{"compound": "Mg₆MnS₈", "space_group": "Fm-3m", "system": "(100) slab, Mg₂MnS₄ termination above S, from the bulk band edges", "method": "r²SCAN", "electron affinity [eV]": 4.94}
{"compound": "AgMg₂AlSe₄", "space_group": "I-42m", "system": "(110) slab, AgAlSe₂ termination above Se, from the bulk band edges", "method": "HSE06", "electron affinity [eV]": 3.75}
{"compound": "GeF3", "space_group": "Fm-3m", "system": "(100) surface, ending in F over Ge2F4, from the bulk band edges", "method": "HSE06", "electron affinity [eV]": 3.92}
{"compound": "LaCuTeSe", "space_group": "P2₁/c", "system": "(112) slab, Te (out of La₂CuTeSe) termination above La₂CuSe (out of La₂CuTeSe) and Se, from the bulk band edges", "method": "HSE06", "electron affinity [eV]": 4.13}
{"compound": "Fe₄O₅", "space_group": "Cmcm", "system": "(001) slab, O termination above Fe and O, from the bulk band edges", "method": "r2SCAN+U", "electron affinity [eV]": 4.59}
{"compound": "alpha-HgI₂", "space_group": "P4₂/nmc", "system": "(114) slab, I termination above Hg, from the bulk band edges", "method": "HSE06", "electron affinity [eV]": 4.81}
{"compound": "SrCaCu₂As₂", "space_group": "P-3m1", "system": "(10-12) slab, As termination above Cu, from the bulk band edges", "method": "r²SCAN", "electron affinity [eV]": 2.92}
{"compound": "K₃BAs₂", "space_group": "C2/c", "system": "(110) slab, As termination above K, from the bulk band edges", "method": "r2SCAN+rVV10", "electron affinity [eV]": 1.95}
{"compound": "Sr3Cr2MoO9", "space_group": "P-3m1", "system": "(10-11) surface, ending in SrO over CrO2, SrO and MoO2, from the bulk band edges", "method": "HSE06", "electron affinity [eV]": 2.81}
{"compound": "SrCa(O2)2", "space_group": "C2/m", "system": "(100) surface, ending in O over O and SrCa, from the bulk band edges", "method": "HSE06", "electron affinity [eV]": 1.11}
{"compound": "NaNdSe2", "space_group": "R-3m", "system": "(10-14) surface, ending in NaNdSe2 over NaNdSe2, from the bulk band edges", "method": "HSE06", "remark": "4f levels left out", "electron affinity [eV]": 2.98}
{"compound": "CsUVO6", "space_group": "P21/c", "system": "(001) surface, ending in O over V, from the bulk band edges", "method": "r²SCAN", "electron affinity [eV]": 4.63}
{"compound": "SmFe₃(BO₃)₄", "space_group": "R32", "system": "(01-12) slab, a half layer of O termination above FeB, a half layer of O and O, from the bulk band edges", "method": "r2SCAN+U", "remark": "4f levels left out", "electron affinity [eV]": 4.12}
{"compound": "BaCo₂(AsO₄)₂", "space_group": "R-3", "system": "(0001) slab, a half layer of Ba termination above O, from the bulk band edges", "method": "HSE06", "electron affinity [eV]": 1.23}
{"compound": "LaTaON₂", "space_group": "Fmmm", "system": "(001) slab, TaON termination above LaN, from the bulk band edges", "method": "r²SCAN", "electron affinity [eV]": 4.29}
{"compound": "Ba(OH)2·H2O", "space_group": "Pmc21", "system": "(110) surface, ending in O (out of OH) over H (out of OH) and BaH, from the bulk band edges", "method": "HSE06", "electron affinity [eV]": -0.18}
{"compound": "monoclinic ZnSiO₃ pyroxene", "system": "(110) slab, O termination above Zn, from the bulk band edges", "method": "HSE06", "electron affinity [eV]": 3.68}
{"compound": "TiVO₄", "space_group": "P2₁/c", "system": "(010) slab, 2 O termination above TiV, from the bulk band edges", "method": "r2SCAN+U", "electron affinity [eV]": 6.05}
{"compound": "Gd₂(C₃H₂O₆)₃·6H₂O", "space_group": "R32", "system": "(0001) slab, 3 H termination above 3 H and 3 O, from the bulk band edges", "method": "r2SCAN+rVV10", "electron affinity [eV]": 2.19}
{"compound": "LaGaTiO₅", "space_group": "C2/c", "system": "(100) slab, O termination above O and LaGaTiO, from the bulk band edges", "method": "r²SCAN", "electron affinity [eV]": 3.22}
{"compound": "orthorhombic perovskite SrHfO₃", "space_group": "Pnma", "system": "(100) slab, 2 O termination above SrO, from the bulk band edges", "method": "r²SCAN", "electron affinity [eV]": 1.80}
{"compound": "BaZrN2", "space_group": "P4/nmm", "system": "(100) surface, ending in BaZrN2 over BaZrN2, from the bulk band edges", "method": "r²SCAN", "electron affinity [eV]": 1.43}
{"compound": "Rb₂KFeF₆", "space_group": "Fm-3m", "system": "(100) slab, F termination above 2 Rb, from the bulk band edges", "method": "HSE06", "electron affinity [eV]": 2.33}
{"compound": "LiCaMgSiN₃", "space_group": "C2/m", "system": "(11-1) slab, CaN termination above LiMg, from the bulk band edges", "method": "r²SCAN", "electron affinity [eV]": -0.28}